DFT results

Crystal & System & Theory & Remark & Final-state (screening) part of the Zn 2p3/2 shift (relative to the substrate's own line) [eV] \\
\hline
hydroxylated wurtzite ZnO(0001) (5.6 bridging OH/nm²) & surface Zn atom (bonded to 4 O; 1.2 Å below the adsorbate-free surface's top heavy atom) beside intact adsorbed iPrOH, surface coverage 0.92 nm⁻² & r2SCAN ΔSCF on r2SCAN+rVV10 geometries & the slab has an unscreened polarization field; at best metastable, as a reacted form is lower; a bond of the surface opens & 0.22 \\